tetragonal V3Pd2 [I4/mmm]
functional: DFT-r2SCAN
CIELAB lightness L*: 84
CIELAB a*: -4
b* coordinate in CIELAB colour space: 4
metric chroma C*ab: 5

orthorhombic IrZnGa2 [Cmcm]
functional: DFT-r2SCAN
CIELAB lightness L*: 75
CIELAB a*: 4
b* coordinate in CIELAB colour space: 6
metric chroma C*ab: 7

C15 LaMg2
functional: DFT-r2SCAN
CIELAB lightness L*: 86
CIELAB a*: -2
b* coordinate in CIELAB colour space: 10
metric chroma C*ab: 10

orthorhombic Sc4AuS2 [Cmcm]
functional: DFT-r2SCAN
CIELAB lightness L*: 72
CIELAB a*: 2
b* coordinate in CIELAB colour space: 6
metric chroma C*ab: 7

FeRhPt [Cmcm]
functional: DFT-r2SCAN
CIELAB lightness L*: 85
CIELAB a*: 0.00
b* coordinate in CIELAB colour space: 0.00
metric chroma C*ab: 0.00

Pd8SnTe2 [C2/m]
functional: DFT-r2SCAN
CIELAB lightness L*: 81
CIELAB a*: 1
b* coordinate in CIELAB colour space: 5
metric chroma C*ab: 5

Sc4InC2Bi [P-6m2]
functional: DFT-r2SCAN
CIELAB lightness L*: 75
CIELAB a*: -2
b* coordinate in CIELAB colour space: 8
metric chroma C*ab: 8

AlB2-type VB2 [P6/mmm]
functional: DFT-r2SCAN
CIELAB lightness L*: 75
CIELAB a*: 8
b* coordinate in CIELAB colour space: 1
metric chroma C*ab: 8

orthorhombic La2Pd3Al5 [Ibam]
functional: DFT-r2SCAN
CIELAB lightness L*: 75
CIELAB a*: 3
b* coordinate in CIELAB colour space: 0.00
metric chroma C*ab: 3

cubic Sc4PdGa12 [Im-3m]
functional: DFT-r2SCAN
CIELAB lightness L*: 81
CIELAB a*: 2
b* coordinate in CIELAB colour space: -1
metric chroma C*ab: 2

rhombohedral Bi8Se3 [R-3m]
functional: r2SCAN+rVV10
CIELAB lightness L*: 82
CIELAB a*: -1
b* coordinate in CIELAB colour space: -5
metric chroma C*ab: 5

rhombohedral Cs2PaW3O12 [R-3m]
functional: DFT-r2SCAN
CIELAB lightness L*: 44
CIELAB a*: -1
b* coordinate in CIELAB colour space: -7
metric chroma C*ab: 7